First-principles data

crystal  space group  system  method  result
ordered In0.5Ga1.5BN3  No. 156  -  optB88-vdW  mean atomic volume 10.6 Å3/atom
ZnGeN2  No. 160  -  GGA-PBEsol  bulk modulus B 163 GPa
Cu3TeS3Cl  No. 160  under biaxial strain of -2.4% in the (10-10) plane  GGA-PBE  electron effective mass 0.36 mₑ
WSe2  -  nanosheet  r²SCAN  calculated band gap 1.65 eV
trilayer nickelate La4Ni3O8  -  -  GGA-PBE  magnetization M 0.11 μB per atom
WNbO4  No. 187  -  r²SCAN+D3(BJ)  electronic density of states near the Fermi level (within about 0.2 eV) 0.423 states/eV per atom
GaNbC2  No. 186  -  HSE06@PBE  calculated band gap 1.11 eV
ScBN2  Cm  on the lattice of AlBN2  rev-vdW-DF2  average distance from each atom to its closest neighbor 1.659 Å; average first-shell bond length around the Sc site 2.148 Å